{"compound": "VPd12Ag3", "space_group": "P4/mmm", "system": "neutral V-on-Ag antisite (site 1 of 2), 32-atom cell", "method": "PBEsol", "electronic density of states near the Fermi level (within about 0.4 eV) [states/eV per atom]": 1.039, "spin polarization around the Fermi energy [%]": 2.70, "largest on-site spin moment [μ_B]": 0.550}
{"compound": "Cr2GaC MAX phase", "method": "r2SCAN", "electronic density of states near the Fermi level (within about 0.4 eV) [states/eV per atom]": 0.820}
{"compound": "W-Mo compound W5Mo7", "space_group": "P2/m, monoclinic", "method": "PBEsol", "electronic density of states near the Fermi level (within about 0.4 eV) [states/eV per atom]": 0.579}
{"compound": "Fe-Co compound FeCo4", "space_group": "P-6m2, hexagonal", "system": "substitutional Pd impurity at the Co site (Pd_Co) (site 1 of 5), 12.5% Pd-doped", "method": "LDA", "electronic density of states near the Fermi level (within about 0.4 eV) [states/eV per atom]": 1.420, "spin polarization around the Fermi energy [%]": -8.45, "net magnetic moment of the simulation cell (spin only) [μ_B]": 14.6, "largest on-site spin moment [μ_B]": 2.257}
{"compound": "Ca-Ag-Al compound Ca3Ag2Al7", "space_group": "R-3m, rhombohedral", "system": "substitutional Cd impurity at the Ag site (Cd_Ag), site fraction 1/8", "method": "AM05", "electronic density of states near the Fermi level (within about 0.4 eV) [states/eV per atom]": 0.390}
{"compound": "tungsten molybdenum silicide W3Mo2Si10", "space_group": "I4/mmm, tetragonal", "method": "optB88-vdW", "electronic density of states near the Fermi level (within about 0.4 eV) [states/eV per atom]": 0.126}
{"compound": "CsCl-type PdAl", "method": "r2SCAN", "remark": "doubtful", "electronic density of states near the Fermi level (within about 0.4 eV) [states/eV per atom]": 0.324}
{"compound": "Lu4B3C4", "space_group": "P2/m, monoclinic", "system": "substitutional Si impurity at the C site (Si_C) (site 2 of 2), site fraction 1/16", "method": "r2SCAN", "electronic density of states near the Fermi level (within about 0.4 eV) [states/eV per atom]": 0.190}
{"compound": "ZrW2MoS8", "space_group": "Cm", "system": "neutral Li interstitial, 24-atom cell", "method": "r²SCAN+D3(BJ)", "remark": "doubtful: the cells may differ in a second way, such as a distortion that only some of them made, so their differences needn't come from the stated change", "electronic density of states near the Fermi level (within about 0.4 eV) [states/eV per atom]": 0.206}
{"compound": "Ti-Ni-Cu compound TiNi2Cu", "space_group": "P4/mmm, tetragonal", "method": "PBEsol", "electronic density of states near the Fermi level (within about 0.4 eV) [states/eV per atom]": 0.512}
{"compound": "Ni-Cu-Zn-Al compound NiCuZnAl", "space_group": "P4mm, tetragonal", "method": "r²SCAN+SOC", "electronic density of states near the Fermi level (within about 0.4 eV) [states/eV per atom]": 0.340}
{"compound": "AgSn2Sb", "space_group": "R-3m", "method": "PBEsol", "electronic density of states near the Fermi level (within about 0.4 eV) [states/eV per atom]": 0.450}
{"compound": "Sc-Al compound ScAl2", "space_group": "P6_3/mmc, hexagonal", "system": "substitutional Ta impurity at the Sc site (Ta_Sc), site fraction 1/12", "method": "r²SCAN+SOC", "electronic density of states near the Fermi level (within about 0.4 eV) [states/eV per atom]": 0.505}
{"compound": "Ba-Mg-Ag compound BaMgAg", "space_group": "Pnma, orthorhombic", "system": "substitutional Pb impurity at the Mg site (Pb_Mg), site fraction 1/8", "method": "HSE06", "electronic density of states near the Fermi level (within about 0.4 eV) [states/eV per atom]": 0.541}
{"compound": "Mg-Y-Ir-Pt compound Mg3Y3IrPt2", "space_group": "P31m, trigonal", "system": "neutral missing Pt atom (V_Pt), 27-atom host supercell", "method": "r2SCAN", "electronic density of states near the Fermi level (within about 0.4 eV) [states/eV per atom]": 0.663}
{"compound": "zirconium rhodium germanide Zr4RhGe", "space_group": "I422, tetragonal", "system": "substitutional Hf impurity at the Zr site (Hf_Zr), site fraction 1/16", "method": "PBEsol", "electronic density of states near the Fermi level (within about 0.4 eV) [states/eV per atom]": 0.975}